DFT-PBEsol predicts that AgAlTe2 [Pm] (+1.5% uniaxial strain along [100]) has a strain energy per atom of 0.430 meV per atom and a longitudinal stress in uniaxial tension (+) or compression (−) of 0.251 GPa.
Stillinger-Weber (force field) gives trigonal Cd6SeS2Te3 [#157] a softest optical mode frequency at q = 0 (negative if unstable) of 68.35 cm^-1.
MACE-MPA-0 (machine-learned potential) predicts that rhombohedral ordered CdS0.2Se0.8 [#160] (+1% biaxial strain parallel to (001)) has a cell volume per atom of 30 Å^3/atom.
MACE-MPA-0+D3(BJ) (machine-learned potential) predicts that cinnabar-type mercury monoxide (-0.75% biaxial strain parallel to (0001)) has a strain energy per atom of 0.377 meV per atom and a mean in-plane normal stress in the tension-positive convention of -0.486 GPa.
DFT-PBEsol gives ThSbTe [P4/nmm] a mean density of states in a window of roughly ±0.2 eV centred on E_F of 0.484 states/eV per atom.
DFT-PBE predicts that Li2Fe3TeO8 [P63mc] (+3% biaxial strain in the (0001) plane) has an ε_⊥ (normal to the (0001) plane) of -1.985 %.
DFT-PBEsol gives NbV3Si3Ge [Pm] a cell volume per atom of 14 Å^3/atom.
DFT (LDA) gives ScGe2SbSe5 [P3m1] (+3% uniaxial strain along [1-100], other dimensions held) a strain energy per atom of 6.659 meV per atom and a longitudinal stress in uniaxial tension (+) or compression (−) of 2.819 GPa.
PBE+D3(BJ) predicts that InGaS2 [P63mc] has a formation energy of -0.6 eV/atom.
DFT-PBE predicts that NaCl-type tin monoarsenide has a formation energy of -0.1 eV/atom.
HSEsol predicts that BP [P-6m2] has a computed bandgap of 0.0 eV. Experimentally, BP (F-43m) has a band gap of 2.0 eV (298 K).
SevenNet-0 (machine-learned potential) gives orthorhombic Al2TiLa3O9 [#65] (-0.8% biaxial strain parallel to (001)) a cell volume per atom of 11 Å^3/atom.